At the optB88-vdW//rev-vdW-DF2 level, CH3CHCH(a) → CH3CCH(a) + H(a) on the Al-terminated (100) face of NiAl (remark: not checked against measurements) shows a ΔE of reaction with adsorbates at infinite separation of -0.38 eV.
According to rev-vdW-DF2 on r2SCAN+rVV10 geometries, the reaction As-Se + HCl → As-Cl + H-Se of one molecule with one As-Se bond in As2Se3 in the amorphous state (one bond selected for low ETS, r = 2.42 Å, CN(attacked As) = 3 Se, CN(leaving Se) = 2 As, θ(As–Se–As) = 105°) (remark: the same calculation in r2SCAN+rVV10 missed its lab check on reaction energies; a learned potential made the glass; the attacked bond doesn't fully break) has a ΔEr with respect to the isolated gas molecule and the empty glass host (exothermic if < 0) of -0.07 eV.
At the HSE06-D3(BJ)//r2SCAN+rVV10 level, the reaction Ga(C2H5)2* → GaC2H5* + H* + C2H4(g) (β-hydride elimination; the group's β H atom goes to a surface Ga atom that is three or more bonds from its site) at two bonded surface atoms (Ga-H and As-Ga(C2H5)2) on otherwise adsorbate-free GaAs(110) surface (surface cell area 1.35 nm²) (remark: not checked against measurements) shows a ΔE_rxn (separated products) of 1.57 eV, a reaction energy to the adsorbed products, before desorption of 0.92 eV and an energy cost of desorbing the gaseous product from the surface of 0.64 eV.
At the PBE0-D3(BJ) on r2SCAN+rVV10 geometries level, the reaction Sn-O + H2 → Sn-H + H-O of one molecule with one Sn-O bond in ZnSnO3 in the amorphous state (one scissile bond of 1.96 Å picked for a low-energy TS, attacked Sn centre bearing 5 O, departing O bearing 2 Zn and 1 Sn at 104° and 124° to the scissile bond) (remark: the same calculation in r2SCAN+rVV10 missed its lab check on reaction energies; a learned potential made the glass; the search is unsure in glasses with a metal; reducing the cations instead may be far more favourable; the attacked bond doesn't fully break; the energy may include a settling of the glass) shows a ΔEr with respect to the isolated gas molecule and the empty glass host (exothermic if < 0) of 0.36 eV.